Calculated properties

| Formula | Case | Method | Remark | Stretching force constant between gold and each of its 2 nearest nitrogen atoms [eV/Å²] | Au–N stretching force constant for the 3rd to 4th nearest N atoms [eV/Å²] |
|---|---|---|---|---|---|
| wurtzite GaN | Au<sub>Ga</sub>, defect charge of -2 | GGA-PBEsol | from a small supercell, whose images affect the defect strongly; rough, as an atom is too loosely held to be harmonic | 6.4 | 2.5 |